Simulation summary

formula & system & theory & remark & average W–F bond length [Å] & average W–OH bond length [Å] & average W–O$_w$ bond distance [Å] & n$_{HB}$ donated to outer-shell waters & number of hydrogen bonds accepted from outer-sphere water molecules \\
\hline
[WF$_3$(OH)$_2$(H$_2$O)]⁻(aq) & six-coordinate octahedral, total spin 1 & B3LYP-D4/C-PCM with 12 explicit outer waters & a species may have a lower form & 2.023 & 1.978 & 2.155 & 3 & 6 \\